Simulation summary

Crystal & Space group & Functional & Extinction coefficient k of the film at 193 nm & Film RI at 193 nm & Layer thickness d (OD = 3, λ = 193 nm) [nm] \\
\hline
Rh2MnAl & Fm-3m & r2SCAN, with independent particles & 1.68 & 1.32 & 66 \\